Computed values

At the r2SCAN meta-GGA level, W at the Mo/SiO<sub>2</sub> coincidence phase boundary, (110) plane of Mo against the O-terminated (0001) plane of α-quartz SiO<sub>2</sub> (solute occupying the most compressed Mo site, one per 1.19 nm², surface cells matched 17:6, rotated by 4.7°, SiO<sub>2</sub> strained -0.9% and -4.3%) (remark: not checked against measurements; an idealized interface, with no sites tried inside the SiO2; the partner has distorted) shows a segregation energy ΔE<sub>seg</sub> from a bulk Mo substitutional site (negative if bound) of 0.38 eV.
At the LAK on r2SCAN geometries level, an H atom (neighbours In at 1.77 Å (which has 4 O), In at 2.44 Å (5 O); nearest O at 2.47 and 2.50 Å) at an O vacancy holding one H (charge -1; as H on metal; the missing O was bonded to 1 In, 1 Ga and 2 Zn; nearest metals Ga at 1.7 Å, Zn at 1.9 Å, In at 2.4 Å, Zn at 2.5 Å and Ga at 3.5 Å) in InGaZnO<sub>4</sub> quenched into the amorphous state at 3 K ps⁻¹ (remark: such values missed their lab check, which had only other elements; a learned potential made the glass; it may ionize in a larger cell; metals trap two of the electrons, and in HSE06 such forms are almost never as stable as charge +1) shows a nuclear quadrupole coupling constant C_Q of ²H of 0.060 MHz and a quadrupolar asymmetry parameter η<sub>Q</sub> of 0.06.
At the a collision-limit estimate on CCSD(T)//PBE0-D3(BJ) level, the gas-phase reaction LaCl2(SH) → LaCl2 + SH (remark: not checked against measurements) shows a log10(k∞,max/s⁻¹) at 200 °C of -25.6, a log10(k∞,max/s⁻¹) at 300 °C of -18.2 and a log10(k∞,max/s⁻¹) at 400 °C of -13.0.
According to r2SCAN ΔSCF on r2SCAN+rVV10 geometries, a surface Si atom (bonded to 4 O, and to O of the adsorbate; 1.4 Å below the adsorbate-free surface's top heavy atom) beside intact adsorbed RuO4 on dried amorphous SiO2, with strained, exposed Si and 1.4 free OH per nm² (coverage 0.69 per nm²) (remark: its lab check passed, but had no case like this; one small patch, and a learned potential made the glass; the surface is metastable, as it has a lower form) has a Si 2p3/2 core ionization energy (relative to the vacuum level of the surface with no adsorbate, calibrated using one experimental peak) of 109.41 eV, a XPS chemical shift of Si 2p3/2 from the substrate component of 0.60 eV, an initial-state component of the Si 2p3/2 binding energy shift with respect to the substrate line of 0.92 eV and a relaxation contribution to the Si 2p3/2 chemical shift with respect to the substrate peak of -0.32 eV.
According to r2SCAN+rVV10//rev-vdW-DF2, solid Mo2(C8H18N2)3 (C8H18N2 has SMILES CC(C)[N-]CC[N-]C(C)C) (molecular solid, C2/c, 2 f.u. per primitive cell) (remark: the same calculation in rev-vdW-DF2 missed its lab check on differences between like compounds) has an E<sub>sub</sub> (no ZPE or thermal corrections) of 152.6 kJ/mol and an estimated sublimation enthalpy ΔH<sub>sub</sub> at 298 K (static ΔE<sub>sub</sub> − 2RT) of 147.6 kJ/mol.
According to optB88-vdW//rev-vdW-DF2, the reaction MoO(NH)Cl* → MoOCl* + NH* on Mo/N-terminated β-Mo2N(001) (remark: this method puts whole depositions too far uphill) has a reaction energy at infinite separation of the adsorbed species of -0.43 eV.
At the scalar-relativistic r2SCAN level, an isolated neutral Ne–Al atom pair (lowest state identified, spin-unrestricted SCF) shows a net number of unpaired spins at a separation of 0.9 Å of 1, a net number of unpaired spins at a separation of 1 Å of 1, a net number of unpaired spins at a separation of 1.1 Å of 1, a net number of unpaired spins at a separation of 1.2 Å of 1, a net number of unpaired spins at a separation of 1.3 Å of 1 and a net number of unpaired spins at a separation of 1.4 Å of 1.
According to r2SCAN+rVV10, the reaction SiMe3(NMe2) → SiMe3* + NMe2* (with further changes of bonds; SiMe3(NMe2) = (dimethylamino)trimethylsilane) on Cu<sub>2</sub>O(100) with a bridging OH density of 5.6 nm⁻², as a model of the native oxide on Cu (A = 1.43 nm² per cell) has a partial charge of the reacting Cu atom at the transition state from Bader analysis of 0.60 e, a partial charge of the reacting O atom at the transition state from Bader analysis of -1.30 e, a partial charge of the reacting Si atom at the transition state from Bader analysis of 2.98 e and a partial charge of the reacting N atom at the transition state from Bader analysis of -1.28 e.
According to r2SCAN + Landauer transport, the Σ9 (111)/(-1-15)[1-10] asymmetric tilt grain boundary in L12 Al3Sc (remark: this method missed its lab check on pure metals' clean boundaries) has a resistance–area product (RA) of 2.03 fΩ m², a mean electron reflectance with the (111) grain as the incident side of 51.8 %, a mean electron reflectance with the (-1-15) grain as the incident side of 54.6 % and a Landauer conductance per unit area of 0.2625 ×10¹⁵ S/m².
At the RPBE//rev-vdW-DF2 level, the reaction Ta((CH3)3CN)(N(CH3)2)2(NH)* → Ta((CH3)3CN)(HN(CH3)2)(N(CH3)2)N* on N-terminated ε-TaN(10-11) shows an E<sub>TS</sub> − E<sub>IS</sub>, with the adsorbed reactant as initial state of 1.18 eV.
According to r2SCAN meta-GGA, wurtzite Al<sub>0.75</sub>Sc<sub>0.25</sub>N with Zn on 4.17% of the cation sites and O on 4.17% of the anion sites (σ = 0, Al<sub>34</sub>Sc<sub>12</sub>Zn<sub>2</sub>N<sub>46</sub>O<sub>2</sub> SQS (one configuration), homogeneous P reversal, wurtzite → h-BN-like → inverted wurtzite) has a P<sub>s</sub> along c (ΔP/2) of 116.5 μC/cm2.
According to HSE06 hybrid DFT, H_i defect in amorphous In-Zn oxide, cation ratio In:Zn = 1:2 (E<sub>F</sub> − E<sub>CBM</sub> = 0, Δμ = 0 with respect to ½H<sub>2</sub>) (remark: a learned potential made the glass; not checked against measurements; some of its traps are shallow in r2SCAN, and may ionise in a larger cell) has a σ(E<sub>f</sub>) over sites, q = -1 of 0.44 eV and a standard deviation σ of the site-resolved formation energies at charge -1 (hydridic H only at charge -1) of 0.38 eV.
According to transition-state theory on r2SCAN+rVV10, the reaction [C4H9S]* + InMe3 → Me* + [C4H9S]InMe2 (InMe3 = trimethylindium) at a full inhibitor layer of butanethiol (bound by BuSH → C4H9S* + ½ H2; 5.9 per nm²) on clean Mo(110) (A = 1.54 nm², P = 10 Pa) (remark: not checked against measurements; from a constrained structure, not a true saddle; other bonds change too; the top may be a constrained point on the way into the layer; with estimated vibrations) has a log10(k<sub>rev</sub>/s⁻¹) at 250 °C of 0.8.
According to HSE06 on r2SCAN geometries, an O atom (bonded to 4 Zn at 1.94 to 2.03 Å) in amorphous gallium zinc oxide with an atomic Ga:Zn ratio of 1:5 (pristine, quenched model 1) (remark: such values missed their lab check; a learned potential made the glass) has a C_Q (e²qQ/h) of ¹⁷O of -2.15 MHz.
At the r2SCAN-D4//ωB97X-D3(BJ) level, the gas-phase ion-pair formation e⁻ + AlMe3(NMe3) → AlMe3⁻ + NMe3⁺ + e⁻ (remark: not checked against measurements) shows a thermodynamic threshold energy at 0 K of 8.57 eV.
According to r2SCAN meta-GGA, an O atom (bonded to 2 In and 1 Ga at 1.85 to 2.22 Å) in non-crystalline In–Ga–Zn oxide with [In]:[Ga]:[Zn] = 1:1:2 (pristine, quenched model 6) (remark: such values missed their lab check; a learned potential made the glass) has a C_Q (e²qQ/h) of ¹⁷O of 5.83 MHz and a quadrupolar asymmetry parameter η<sub>Q</sub> of 0.33.